Calculated properties

Calculations on orthorhombic Au₂PdNi₃Ta₂ [C222] with r2SCAN yield an incompressibility of 225 GPa.
Calculations on ferroelectric LiTaO3 [R3c] with LDA yield an incompressibility of 140 GPa. Experimentally, it has a bulk modulus of 124.6 GPa (single crystal, 298 K, constant E, Reuss value from measured single-crystal elastic constants).
Calculations on orthorhombic WMoNb₂Se₈ [Pmm2] with r²SCAN+D3(BJ) yield an incompressibility of 50 GPa.
With r2SCAN, we obtain for monoclinic CdCs₂SbH [P2₁/m] an incompressibility of 13 GPa.
Calculations on CsKI2O6 [Pm] with r2SCAN yield an incompressibility of 25 GPa.
Calculations on GeSeTe [C2/m] with rVV10 yield an incompressibility of 29 GPa.
With SevenNet-0 (machine-learned potential), we obtain for monoclinic ZnMgS₂ [Cm] an incompressibility of 62 GPa.
With LDA, we obtain for monoclinic Sn₂GeTe₂Se₂ [C2/m] an incompressibility of 52 GPa.
With PET-MAD-S 1.6 (machine-learned potential), we obtain for La3As2S [P-3m1] an incompressibility of 64 GPa.
With PET-OMat-S (machine-learned potential), we obtain for tetragonal Ni₄Pt₂Co₂SiGe₃ [I4mm] an incompressibility of 180 GPa.
With PBEsol, we obtain for tetragonal InHf₅ [P4/mmm] an incompressibility of 105 GPa.
Calculations on tetragonal AlMn₂Si [P4/mmm] with PET-OMat-S (machine-learned potential) yield an incompressibility of 166 GPa.
With PBEsol, we obtain for tetragonal Pd₃Ti₅ [P4/mmm] an incompressibility of 159 GPa.
Calculations on rhombohedral Co₂Fe₄Mn [R3m] with SevenNet-0 (machine-learned potential) yield an incompressibility of 113 GPa.
Calculations on W2Ir3RhAl2 [I4mm] with r2SCAN yield an incompressibility of 291 GPa.
With PBEsol, we obtain for trigonal In₂TaTi₃C₂ [P3m1] an incompressibility of 152 GPa.
With PET-MAD-S 1.6+D3(BJ) (machine-learned potential), we obtain for orthorhombic WLa₂N₄ [Fddd] an incompressibility of 126 GPa.
Calculations on hexagonal Mg₃Ni₂Sr [P6/mmm] with PBEsol yield an incompressibility of 53 GPa.
With r2SCAN, we obtain for triclinic NbTaP₄ [P1] an incompressibility of 166 GPa.
Calculations on orthorhombic Ni₂PtCo₃Mn₂ [Cmmm] with PET-OMat-S (machine-learned potential) yield an incompressibility of 157 GPa.
Calculations on rhombohedral RhAg₂Cl₆ [R3̄] with rVV10 yield an incompressibility of 28 GPa.
Calculations on orthorhombic Ag₄Ti [Immm] with EAM (force field) yield an incompressibility of 100 GPa.
With HSE06, we obtain for tetragonal Nb₂Ti₅HfN₈ [I4/mmm] an incompressibility of 314 GPa.
With PET-OMat-S (machine-learned potential), we obtain for rhombohedral SnIn₂Pd₄Ca [R3̄m] an incompressibility of 88 GPa.